With HSE06, we obtain for interstitial H near the a-Hf₀.₅Zr₀.₅O₂/a-SiO₂ interface (d = 4.5 Å from interface 1 into a-Hf₀.₅Zr₀.₅O₂, bonding: 1 O (q = +2), 1 Hf + 1 Zr (q = -2)) (remark: one site in one model; a metastable level; the glass itself may hold the carrier; the H stays a proton, with its electrons on the stack's own atoms; this method missed its lab check; includes rebonding) a vertical level above valence band of amorphous Hf0.5Zr0.5O2 (charge 0 to +1) of 3.55 eV, a relaxation energy after the vertical transition (charge 0 to +1) of 1.72 eV and a mass-weighted displacement ΔQ between the charge states (+1/0) of 7.4 amu^½ Å.